{"compound": "monoclinic HfO₂", "method": "r2SCAN+D3(BJ)", "computed E_gap [eV]": 4.6, "measured": "band gap 5.7 eV (monoclinic)"}
{"compound": "FePd", "space_group": "R-3m", "method": "EAM (force field)", "volume per atom [A^3/atom]": 13}
{"compound": "HfNbCN", "space_group": "R3m", "system": "tantalum substituting for niobium (Ta_Nb), 1 in 7", "method": "r2SCAN", "substitution energy [eV]": 0.0}
{"compound": "RhTaO₄(110) surface", "space_group": "I4₁md", "system": "7.1 Å film", "method": "BLYP", "remark": "doubtful: it includes the strain energy of another functional's geometry", "γ_surf [J/m²]": 1.1}
{"compound": "Sb2Te3", "system": "sheet, under -2% of biaxial strain in its plane", "method": "PBE", "electron affinity χ [eV]": 4.0}
{"compound": "ordered PbS₀.₈Se₀.₂(110) surface", "space_group": "I4/mmm", "system": "11.8 Å film", "method": "LDA", "remark": "doubtful", "γ_surf [J/m²]": 0.2}
{"compound": "SrCu2O2", "space_group": "I41/amd", "method": "PBE", "volume per atom [A^3/atom]": 15}
{"compound": "Au₃Cu", "system": "slab cut parallel to the (111) plane, about 9 Å thick, with Hg for the outermost Au", "method": "PBE", "remark": "doubtful", "DOS near EF (about ±0.2 eV) [states/eV per atom]": 0.256}
{"compound": "B20 CoSi(001) surface", "system": "6.6 Å film", "method": "PBEsol", "γ_surf [J/m²]": 2.2}
{"compound": "ordered Zr₀.₂₅Ti₀.₇₅O₂", "space_group": "C222", "system": "bromine substituting for oxygen (Br_O) (site 2 of 3), 1 in 24", "method": "SevenNet-0 (machine-learned potential)", "substitution energy [eV]": 4.0}
{"compound": "GaBP2", "space_group": "P-4m2", "method": "PBE", "lattice parameter a [Å]": 3.510, "lattice parameter c [Å]": 10.33, "mass density [g/cc]": 3.720, "average nearest-neighbor distance ⟨dNN⟩ [Å]": 2.149, "minimum nearest-neighbour distance [Å]": 2.059}
{"compound": "YInO₃", "space_group": "R32", "method": "MACE-MPA-0+D3(BJ) (machine-learned potential)", "formation energy from the elements [eV per atom]": -2.8}